Simulation summary

At the r²SCAN level, V5Ge3 (I4/mcm) shows a V 3d electron count per atom (filled states) of 4.0, a vanadium 3d band centre (filled states only, Fermi level at zero) of -1.81 eV, a Ge 4s electron count per atom (filled states) of 1.3, a germanium 4s band centre (filled states only, Fermi level at zero) of -9.64 eV, a Ge 4p electron count per atom (filled states) of 3.1 and a germanium 4p band centre (filled states only, Fermi level at zero) of -3.83 eV.

At the r²SCAN level, CdP4O11 (P-1) shows an elastic stiffness constant C44 of 23.0 GPa, an elastic stiffness constant C55 of 22.2 GPa, an elastic stiffness constant C66 of 15.4 GPa, an elastic stiffness constant C14 of 3.2 GPa, an elastic stiffness constant C15 of -1.3 GPa and an elastic stiffness constant C16 of 0.3 GPa.

At the HSE06 level, K2LiRhBr6 (P-3m1) shows a computed band gap of 2.84 eV.

According to r²SCAN, BiCd2InO6 (R3) has a heat of formation of -1.33 eV per atom.